Simulation summary

PBEsol ΔSCF on r2SCAN geometries run on α-Al2O3 (R-3c), vacancy-Mg pair (VO–MgAl), charge -1, atom: Al with 5 O at 1.88 to 2.08 Å, 1.7 Å from the defect (remark: such values missed their lab check, which had only other elements) finished: Al 2p core-level binding energy shift from the defect-free crystal = -0.99 eV
PBEsol ΔSCF on r2SCAN geometries run on AlN, nitrogen–aluminum divacancy (VN–VAl), charge -2, atom: Al with 3 N at 1.90 to 1.91 Å, 1.8 Å from the defect (remark: such values missed their lab check, which had only other elements) finished: Al 2p core-level binding energy shift from the defect-free crystal = -0.64 eV